Computed values

We ran r²SCAN+D3(BJ) on the Sn_Sb defect in In3SbTe6 (P21/m) (1/4 substitution) and found that its lattice constant a is 12.36 Å, its lattice constant b is 4.241 Å, its lattice constant c is 13.97 Å, its mean distance from the doped site to its 5 nearest neighbours is 3.151 Å and its change in volume per atom is -0.316 %.
When the (100) face of Nb3N (Pnma) (5.5-Å-thick slab) is calculated with HSE06, the density of states within about 0.2 eV of the Fermi level is 0.291 states/eV per atom.
We ran PBEsol on the Al_Ti (q = 0) defect in TiCo5Al4 (P4/mmm) (40-atom simulation cell, with respect to the elemental phases) and found that its defect formation energy is -0.61 eV.
When ScSbS3 (P21/m) is calculated with r²SCAN+D3(BJ), the shear modulus (Hill average) is 19.77 GPa, the Young's modulus (Hill average) is 50.26 GPa and the Poisson's ratio (Hill average) is 0.272.
We ran HSE06 on the Co_Ir (q = 0) defect in Sc2IrCo (Fm-3m) (32-atom simulation cell, with respect to the elemental phases) (remark: doubtful: it includes the strain energy of another functional's geometry) and found that its defect formation energy is 1.81 eV.
When the (100) face of K2CdGeSe4 (I-4) (7.5-Å-thick slab) is calculated with HSE06, the calculated smallest direct gap is 2.456 eV.
We ran PBEsol on the Pd_i (q = 0) defect in BaMgPdZn (R3m) (32 atoms per supercell) and found that its density of states within about 0.4 eV of the Fermi level is 0.528 states/eV per atom.
We ran PBEsol on a neutral Y-on-Co antisite in YCo4Ni8 (C2/m) (26-atom cell) and found that its density of states within about 0.4 eV of the Fermi level is 1.290 states/eV per atom, its spin polarisation near the Fermi level is -52.12 %, its net spin moment of the cell is 15.56 μB and its largest spin moment on one atom is 1.565 μB.
We ran r²SCAN on the (100) face of CoNi2Zn (I4/mmm) (5.3-Å-thick slab) and found that its density of states within about 0.2 eV of the Fermi level is 0.716 states/eV per atom, its spin polarisation near the Fermi level is -47.45 % and its largest spin moment on one atom is 2.120 μB.
When Sc3ZrSn2N2 (P3m1) is calculated with BEEF-vdW, the density of states within about 0.4 eV of the Fermi level is 0.401 states/eV per atom.
When the Vac_Al (q = 0) defect (next to 3 As and 1 Sb) in Al3AsSb2 (P63mc) (48 atoms per supercell) is calculated with HSE06 (remark: doubtful: the run may have ended in a false, metastable or unconverged electronic or spin state), the calculated widest gap near the Fermi level is 0.680 eV, the calculated gap between filled and empty levels is 0.000 eV, the net spin moment of the cell is 0.500 μB and the largest spin moment on one atom is 0.051 μB.
When a (110) surface slab of MnPt2Al (~12 Å thick) is calculated with PBEsol (remark: not the ground state), the lattice constant a is 4.025 Å, the lattice constant b is 7.044 Å, the mean distance to the nearest neighbour is 2.599 Å and the height between the outermost atoms is 10.59 Å.